When the Si_{Zn}–V_{Zn} center in zinc-blende ZnS [F-43m, no. 216] (at the energy minimum of the migration path) is calculated with GGA-PBEsol (remark: not checked against measurements), the relaxation volume in charge state 0 is -10.4 Å³.
We ran r²SCAN on the P_{Si}–N_{i} center in 4H-silicon carbide (energetically preferred configuration in each charge state) (remark: not checked against measurements) and found that its Ω_rel for q = +1 with EF at the valence-band maximum is 8.9 Å³, its trace of the relaxation volume tensor for q = +1, EF at the CBM is 9.3 Å³, its gradient of formation energy against tensile biaxial strain, (001) plane, charge +1, p-type limit (EF at VBM) is -302 meV/%, its strain derivative of the defect formation energy for uniaxial stress along [100] (tensile strain positive), charge state +1, EF at the VBM, minimum over defect orientations is -191 meV/% and its upper limit over orientations of the formation energy vs. tensile strain slope, uniaxial stress along [100], charge +1, Fermi energy at the valence band edge is -5 meV/%.